Simulation summary

At the r²SCAN+D4 level, rhombohedral CdHg₂S₂Se (R3m, no. 160) (biaxially strained by -2.25% in the (0001) plane, cell otherwise fixed) shows an energy relative to the unstrained cell of 11.96 meV/atom and a mean in-plane stress, positive in tension of -3.186 GPa.
At the GGA-PBEsol level, CdGePAs (Pc) shows an energy relative to the Cc order of 1.674 meV/atom.
According to GGA-PBEsol, tetragonal CdZn₃S₄ (I-42m, no. 121) has a volume of 20.4 Å³ per atom.
At the MACE-MPA-0 (machine-learned potential) level, cubic TiIr₄Cu (F-43m, no. 216) shows a lowest optical phonon at the zone centre (negative if imaginary) of -71.35 cm⁻¹.
At the HSE level, monoclinic Ta₂NbRe₄ (C2/m, no. 12) shows a theoretical band gap of 0.00 eV.
At the PBEsol+DMFT level, tetragonal Hf₄Fe₃Ir (P4/mmm, no. 123) shows a largest lasting moment of a d shell in the paramagnet of 0.428 μB, a largest instantaneous moment of a d shell of 1.690 μB and a mass enhancement of the quasiparticles of 1.503.
At the MACE-MPA-0 (machine-learned potential) level, cubic barium bismuthate (BaBiO₃) (Pm-3m, no. 221) shows a longitudinal speed of sound in a polycrystal of 5.036 km/s, a transverse speed of sound in a polycrystal of 2.804 km/s and an elastic Debye temperature of 359.4 K.
At the r²SCAN+rVV10 level, monoclinic SnMo₂Se₄Te₂ (Cm, no. 8) shows a volume of 24.4 Å³ per atom.
At the HSE level, tetragonal CaIr₂Pb₇ (I4/mmm, no. 139) shows a theoretical band gap of 0.00 eV.
According to r²SCAN, TaNb2Si2 (P4/mbm) (+1.6% biaxial strain in the (110) plane) has a density of states within about 0.2 eV of the Fermi level of 0.562 states/eV per atom, an energy relative to the unstrained cell of 9.316 meV/atom and a mean in-plane stress, positive in tension of 6.028 GPa.
At the HSE level, orthorhombic Mo₃C (Pnma, no. 62) shows a density of states within about 0.4 eV of the Fermi level of 0.391 states/eV per atom.
According to PET-OMat-S (machine-learned potential), tetragonal TiNi₆Si (P4/mmm, no. 123) has a bulk modulus of 204 GPa.
According to HSE, rhombohedral HfSeH₂ (R3m, no. 160) has a bulk modulus of 113 GPa.
At the rev-vdW-DF2 level, NiAlCl6 (C2/m) (+1.5% biaxial strain in the (100) plane) shows a theoretical band gap of 0.00 eV.
According to HSE06+D3, triclinic C₁₈H₁₀Cl₂O₂Se₂ (P-1, no. 2) has a theoretical smallest direct gap of 1.921 eV.
At the LDA+U level, rhombohedral MnZn₃Te₄ (R3m, no. 160) (parallel magnetic moments) shows a largest spin moment on one atom of 4.324 μB.
At the vdW-DF-C09 level, SnZnSSe (P63mc) (on the lattice of HgZnSSe) (remark: doubtful: the gap is so narrow that the bands may be crossed or inverted) shows a theoretical smallest direct gap of 0.993 eV.
According to r²SCAN, Cu2CdHfSe4 (Ama2) has a formation energy of -0.66 eV per atom.
According to TM, Ru2Mn (P-3m1) (on the lattice of Fe2Mn) has a density of states within about 0.2 eV of the Fermi level of 1.235 states/eV per atom, a mean Fermi velocity of 3.545 10⁵ m/s, a spin polarisation near the Fermi level of 32.79 % and a largest spin moment on one atom of 1.660 μB.
At the GGA-PBEsol level, rhombohedral La₄Sn₃ (R-3, no. 148) shows a lowest optical phonon at the zone centre (negative if imaginary) of 41.56 cm⁻¹.
At the r²SCAN level, orthorhombic Ti₂ZnGa₃ (Cmmm, no. 65) (ε_[100] = -1%, uniaxial) shows a lattice constant a of 3.755 Å, a lattice constant b of 12.12 Å, a lattice constant c of 3.982 Å, a density of 6.785 g/cm³, a mean distance to the nearest neighbour of 2.680 Å and a shortest distance from Ti to its first shell of neighbours of 2.682 Å.
At the TPSS level, Sn4PbCdSe6 (C2/m) shows a volume of 27.3 Å³ per atom.
At the Stillinger-Weber (force field) level, orthorhombic Zn₄SeSTe₂ (Ama2, no. 40) shows a bulk modulus of 85 GPa.
At the GGA-PBEsol level, orthorhombic B₄BiAsSb₂ (Amm2, no. 38) (biaxially strained by +1.6% in the (001) plane, cell otherwise fixed) shows an onset of strong absorption (10 per μm) of 2.375 eV, a reflectance at 589 nm of 39.04 %, a refractive index at 589 nm of 4.327, an extinction coefficient at 589 nm of 0.135, a refractive index at 193 nm of 1.331 and an extinction coefficient at 193 nm of 3.142.
At the HSE level, hexagonal Hg₃S₂Se (P6₃mc, no. 186) (in the unit cell of Cd₃S₂Se) shows a theoretical band gap of 0.17 eV.
At the GGA-PBEsol level, TaCo2Al5 (I4/mmm) shows a density of states within about 0.2 eV of the Fermi level of 0.210 states/eV per atom, a shear modulus (Hill average) of 109.2 GPa, a Young's modulus (Hill average) of 265.8 GPa, an elastic constant C11 of 296.6 GPa, an elastic constant C12 of 85.06 GPa and an elastic constant C13 of 98.23 GPa.
According to vdW-DF-cx, triclinic C₁₆H₁₀CdN₄O₂ (P-1, no. 2) has a theoretical smallest direct gap of 2.413 eV.
At the BEEF-vdW level, hexagonal xenon (Xe) (P6₃/mmc, no. 194) (pressurized to 1.5 GPa) shows a shear modulus (Hill average) of 3.57 GPa, a Young's modulus (Hill average) of 9.52 GPa, an elastic constant C11 of 14.64 GPa, an elastic constant C12 of 8.06 GPa and an elastic constant C13 of 5.65 GPa.
According to HSE, RbScS2 (P63/mmc) has an electron effective mass of 0.63 electron masses.
At the SevenNet-l3i5 (machine-learned potential) level, tetragonal HfTa₃Nb₂Ru₆ (P4mm, no. 99) shows a volume of 16.6 Å³ per atom.
At the DFT-LDA level, monoclinic CdBiO₂F (P2₁/m, no. 11) shows a theoretical band gap of 2.65 eV.
At the mBJ level, monoclinic AgCd₂InSe₄ (Cm, no. 8) shows a theoretical smallest direct gap of 0.776 eV.